DFT results

Formula; Symmetry; System; lab value; Method; Remark; Result
PtN2; Pa-3; Mn substituting for Pt, 12.5% Mn; -; PBEsol; -; "total spin moment m_s of the cell 3 μB; maximum site-projected spin moment 2.779 μB"
RbErO2; #166; (11-20) slab, 3.4 Å film; -; HSE06; -; magnetic moment per atom 0.75 μ_B/atom
Ba4Sr3Ca2; C2/m; (010) surface, 10.0 Å film; -; PET-OMAD-S (machine-learned potential); -; surface formation energy 0.26 J m⁻²
Ga3Al5P5Sb3; #25; substitutional Si impurity at the Al site (site 2 of 5), 1 in 10; -; r2SCAN+rVV10; doubtful; substitutional energy 1.66 eV
zinc carbodiimide (ZnCN2); #166; -; -; HSE06; -; average electron effective mass 0.62 m₀
Ag; Fm-3m; (311) surface, 8.6 Å film; Ag (Fm-3m): mean surface energy = 1.13 J/m² (solid-vapor interface); HISS; doubtful: it includes the strain energy of another functional's geometry; surface formation energy 0.93 J m⁻²
RbIn4I5; #87; -; -; r2SCAN; -; calculated E_gap 2.02 eV
Ba2AuP; -; thin film exposing the (110) face, about 8 Å thick (on the ordered crystal's own axes), with Sb for the outermost P; -; HISS; -; valence band maximum below the vacuum level 3.24 eV
Sr2Au5Al5; #47; substitutional In impurity at the Al site (next to 3 Al and 5 Au), 1 in 10; -; HSE06; -; DOS within ~0.4 eV of E_F 0.318 states/eV per atom
CoPt2Cu4; Immm; (010) surface, 7.2 Å film; -; PBEsol; -; surface formation energy 2.01 J m⁻²
anhydrous magnesium oxalate (MgC2O4); #14; substitutional Li impurity at the Mg site, 1 in 4; -; r2SCAN+rVV10; -; "total spin moment m_s of the cell 1 μB; maximum site-projected spin moment 0.119 μB"
Mg2NiGa8; #65; substitutional Al impurity at the Ga site (site 2 of 3), 1 in 24; -; PBEsol; -; substitutional energy 0.10 eV
TiMo4S8Se2; #8; 2D form, 1 layer; -; rVV10; -; cleavage energy 0.48 J m⁻²
RuIr; #51; (001) slab, 4.7 Å film; -; PBEsol; doubtful; DOS within ~0.2 eV of E_F 1.085 states/eV per atom
Cd4SSeTe2; #38; substitutional Br impurity at the Se site, 1 in 4; -; HSE06; -; "calculated largest eigenvalue gap in the neighborhood of the Fermi level 1.269 eV; calculated E_LUMO − E_HOMO 0.000 eV"
Hf3RhS6; #148; (11-20) slab, 12.1 Å film; -; PBEsol; -; DOS within ~0.2 eV of E_F 0.416 states/eV per atom
iron(IV) chloride (FeCl4); #65; neutral Cl vacancy (2-fold site), 40-atom cell, Fe-rich; -; SevenNet-l3i5 (machine-learned potential); doubtful: it includes the strain energy of another functional's geometry; formation energy E_f -0.18 eV
1T-niobium disulphide; #164; -; -; r2SCAN+rVV10; -; DOS within ~0.4 eV of E_F 0.521 states/eV per atom
Mg2Sc2Pd; #139; neutral antisite Pd on the Sc sublattice, 25-atom cell; -; r2SCAN; doubtful: the average over energy may be far from the value at the Fermi level itself, and can even change the other way; DOS within ~0.4 eV of E_F 0.609 states/eV per atom
Ba4TeI4; C2/m; (010) surface, 4.9 Å film; -; r2SCAN; -; surface formation energy 0.32 J m⁻²
Y3ZrO; #166; substitutional Hf impurity at the Zr site, 1 in 7; -; r2SCAN; -; "lattice constant a 6.848 angstrom; lattice parameter c 8.381 angstrom; average distance from the dopant site to its 12 nearest neighbors 3.415 angstrom; relative variation of the volume per atom -0.143 %"
FeCoPd4Ni10; #12; -; -; MVS; -; calculated E_gap 0.00 eV
PdSe2O5; #15; substitutional Sb impurity at the Se site, 1 in 8; -; PBEsol; -; "total spin moment m_s of the cell 1 μB; maximum site-projected spin moment 0.255 μB"
InMnVF6; #149; neutral O in an interstitial position, 27-atom cell; -; r2SCAN; -; "total spin moment m_s of the cell 19 μB; maximum site-projected spin moment 4.391 μB"
Pt3PdS8; R-3m; sheet, 2 layers; -; LDA; -; valence band maximum below the vacuum level 6.15 eV
Ta3WS7Se; Cm; Sb substituting for S (site 2 of 7), 1 in 21; -; r2SCAN; -; DOS within ~0.4 eV of E_F 0.483 states/eV per atom
ordered HfS0.6Se1.4; #156; substitutional Te impurity at the S site (site 1 of 3), 1 in 9; -; HSE06+D3(BJ); -; "calculated largest eigenvalue gap in the neighborhood of the Fermi level 1.100 eV; calculated E_LUMO − E_HOMO 1.100 eV"
Y2ZrInO; #123; neutral antisite Zr on the Y sublattice, 30-atom cell; -; r2SCAN; -; DOS within ~0.4 eV of E_F 0.682 states/eV per atom
ordered AuBr0.5I0.5; #101; 2D form, 2 layers; -; r2SCAN+D3(BJ); -; cleavage energy 0.31 J m⁻²
Cu5Zn6; #71; neutral antisite Zn on the Cu sublattice (site 2 of 3), 33-atom cell; -; HSE06; -; DOS within ~0.4 eV of E_F 0.226 states/eV per atom
BaI4; P-1; (010) surface, 15.7 Å film; -; HSE06; -; valence band maximum below the vacuum level 6.47 eV
VMo3; Fm-3m; (110) surface, 6.5 Å film; -; r2SCAN+SOC; -; surface formation energy 3.18 J m⁻²